First-principles data

- an isolated pair of neutral F and Ar atoms, lowest electronic state found, spin-unrestricted: scalar-relativistic ωB97M-V (remark: unlike r2SCAN's) net number of unpaired spins (0.1 Å apart) 3, net number of unpaired spins (0.2 Å apart) 1
- single gas-phase pair of neutral As and Tc atoms, lowest state identified, spin-unrestricted SCF: scalar-relativistic ωB97M-V (remark: unlike r2SCAN's) net number of unpaired spins (0.3 Å apart) 2, net number of unpaired spins (1.3 Å apart) 0.00, net number of unpaired spins (2 Å apart) 2, net number of unpaired spins (2.2 Å apart) 2
- single gas-phase pair of neutral Ca and Tc atoms, lowest state identified, spin-unrestricted SCF: scalar-relativistic r²SCAN (remark: spin-contaminated, so the true ground state's may differ) net number of unpaired spins (2 Å apart) 3, net number of unpaired spins (2.2 Å apart) 3
- single gas-phase pair of neutral Cr and Au atoms, lowest state identified, spin-unrestricted SCF: scalar-relativistic LDA (remark: unlike r2SCAN's) net number of unpaired spins (0.4 Å apart) 1, net number of unpaired spins (0.6 Å apart) 1
- single gas-phase pair of neutral K and Zr atoms, lowest state identified, spin-unrestricted SCF: scalar-relativistic r²SCAN (remark: spin-contaminated, so the true ground state's may differ) net number of unpaired spins (0.3 Å apart) 3
- single gas-phase pair of neutral O and Sb atoms, lowest state identified, spin-unrestricted SCF: scalar-relativistic ωB97M-V (remark: unlike r2SCAN's) net number of unpaired spins (0.4 Å apart) 1, net number of unpaired spins (0.6 Å apart) 1, net number of unpaired spins (1 Å apart) 1
- single gas-phase pair of neutral C and S atoms, lowest state identified, spin-unrestricted SCF: scalar-relativistic r²SCAN (remark: the basis may hold a barely bound electron too tightly) net number of unpaired spins (0.15 Å apart) 2
- single gas-phase pair of neutral N and Os atoms, lowest state identified, spin-unrestricted SCF: scalar-relativistic r²SCAN net number of unpaired spins (0.2 Å apart) 1, net number of unpaired spins (0.25 Å apart) 1, net number of unpaired spins (0.3 Å apart) 1, net number of unpaired spins (0.35 Å apart) 1, net number of unpaired spins (0.4 Å apart) 1, net number of unpaired spins (0.45 Å apart) 1
- single gas-phase pair of neutral Al and Se atoms, lowest state identified, spin-unrestricted SCF: scalar-relativistic MP2 (remark: unlike r2SCAN's) net number of unpaired spins (0.3 Å apart) 1, net number of unpaired spins (0.35 Å apart) 1
- single gas-phase pair of neutral Mo and I atoms, lowest state identified, spin-unrestricted SCF: scalar-relativistic LDA (remark: unlike r2SCAN's) net number of unpaired spins (1.2 Å apart) 1, net number of unpaired spins (1.6 Å apart) 3, net number of unpaired spins (1.8 Å apart) 3
- single gas-phase pair of neutral S and Cu atoms, lowest state identified, spin-unrestricted SCF: scalar-relativistic r²SCAN net number of unpaired spins (0.2 Å apart) 1, net number of unpaired spins (0.25 Å apart) 1, net number of unpaired spins (0.3 Å apart) 3, net number of unpaired spins (0.35 Å apart) 1, net number of unpaired spins (0.4 Å apart) 1, net number of unpaired spins (0.45 Å apart) 1
- single gas-phase pair of neutral Na and Cs atoms, lowest state identified, spin-unrestricted SCF: scalar-relativistic r²SCAN net number of unpaired spins (0.6 Å apart) 2, net number of unpaired spins (0.7 Å apart) 0.00, net number of unpaired spins (0.8 Å apart) 0.00, net number of unpaired spins (0.9 Å apart) 0.00, net number of unpaired spins (1 Å apart) 0.00, net number of unpaired spins (1.1 Å apart) 0.00
- single gas-phase pair of neutral Y and La atoms, lowest state identified, spin-unrestricted SCF: scalar-relativistic ωB97M-V (remark: unlike r2SCAN's) net number of unpaired spins (1.8 Å apart) 0.00
- single gas-phase pair of neutral Y and Ba atoms, lowest state identified, spin-unrestricted SCF: scalar-relativistic r²SCAN net number of unpaired spins (0.8 Å apart) 1, net number of unpaired spins (0.9 Å apart) 3, net number of unpaired spins (1 Å apart) 3, net number of unpaired spins (1.1 Å apart) 3, net number of unpaired spins (1.2 Å apart) 1, net number of unpaired spins (1.3 Å apart) 5
- single gas-phase pair of neutral Hf and Ir atoms, lowest state identified, spin-unrestricted SCF: scalar-relativistic PBE0 (remark: unlike r2SCAN's) net number of unpaired spins (0.6 Å apart) 3, net number of unpaired spins (0.9 Å apart) 1
- single gas-phase pair of neutral Cl and Co atoms, lowest state identified, spin-unrestricted SCF: scalar-relativistic LDA (remark: unlike r2SCAN's) net number of unpaired spins (0.3 Å apart) 2